HSE06 run on Ta₂HfBaO₈ (space group P3̄m1) finished: computed energy band gap = 6.21 eV
rVV10 run on C₁₀H₂₄P₂O₄ (space group C2/m), -2% uniaxial strain along [001] finished: atomic volume = 9.3 Å³/atom
r²SCAN run on hexagonal WO₃ (space group P6/mmm), +3.38% shear strain between [1-100] and [0001] finished: ΔE vs. the undeformed cell = 3.410 meV/atom, tangential stress = 2.152 GPa
HISS run on Pd₂EuSrAs₂ (space group Imm2) finished: computed energy band gap = 0.00 eV
PET-OMAD-S (machine-learned potential) run on Zr6CuSn (space group Pm-3) (remark: without LO-TO splitting) finished: top zone-centre optical mode = 211 cm^-1
r²SCAN run on TlSr₃ (space group P4/mmm) finished: E_form = -0.27 eV/atom
r²SCAN run on LaYAl2O6 (space group Pmma), Pmma order with 67% unlike pairs finished: energy difference ΔE with respect to the Imm2 ordered configuration = 3.309 meV/atom
r²SCAN run on As₂SeO₆ (space group Ccce) (remark: doubtful: it relaxed to a cell whose proportions differ from the given one's by over 8%) finished: computed lowest direct band-gap energy E_dir = 1.397 eV
r²SCAN run on InAg₆Cu₂ (space group Immm) finished: electronic DOS in a window of about ±0.2 eV centered on the Fermi energy = 0.292 states/eV per atom
PET-OMat-S (machine-learned potential) run on Re₂U (space group Fd3̄m) (remark: without LO-TO splitting) finished: top zone-centre optical mode = 261 cm^-1
PET-OMAD-S (machine-learned potential) run on Ta2Ag (space group Fmmm) finished: E_form = 0.15 eV/atom
rVV10 run on BiSb₃P₄Se₄ (space group P1) (remark: doubtful) finished: directional harmonic mean hole mass ⟨1/mh*⟩⁻¹ = 0.582 mₑ
PBEsol run on ZnCd₃S₂Te₂ (space group Pmm2) finished: atomic volume = 27.7 Å³/atom
r²SCAN run on AlRu₇ (space group Fm3̄m) finished: calculated density = 11.18 g cm⁻³, nearest-neighbor distance averaged over all atoms = 2.682 Å, a-axis length = 7.586 Å, average distance from the Ru site to its 12 nearest neighbors = 2.682 Å
mBEEF run on Pd₃TaSi₅ (space group Imm2) finished: atomic volume = 16.2 Å³/atom
PBEsol run on Ni₄RuCo₃Si₄ (space group P1̄), -1% biaxial strain in the (100) plane finished: electronic DOS in a window of about ±0.4 eV centered on the Fermi energy = 0.767 states/eV per atom, ΔE vs. the undeformed cell = 2.281 meV/atom, mean in-plane normal stress in the tension-positive convention = -3.420 GPa
PBEsol run on Hg₃CdTe₄ (space group I4̄2m) finished: E_form = -0.20 eV/atom
rVV10 run on NiCo₃Ir (space group Imm2), +2% biaxial strain in the (010) plane, other dimensions held finished: net magnetization = 0.00 μB/atom
r²SCAN run on Fe₅BPb₂ (space group I4/mcm) finished: net magnetization = 1.67 μB/atom
HSE06 run on CoCdMgAs₂O₈ (space group P1), +1.6% biaxial strain in the (001) plane, other dimensions held finished: max. atomic spin moment ms = 2.740 μB
HISS run on Ni₂ZnLu₂ (space group Immm) finished: computed energy band gap = 0.00 eV
PBEsol run on HfNb9 (space group P4/mmm) finished: atomic volume = 17.8 Å³/atom
HSE06 run on Ca₄K₄AsP₃ (space group Amm2) finished: computed energy band gap = 2.29 eV
PBEsol run on Al₂CdZnCu₄Te₈ (space group Amm2) finished: computed energy band gap = 0.00 eV